monoclinic ZrO$_2$ (110)/Lu$_2$Si$_2$O$_7$ (110) interface by r2SCAN+rVV10 -> work of separation 1.78 J m-2, d$_{min}$ (film–substrate) 2.09 angstrom, interface dipole Δ -0.68 eV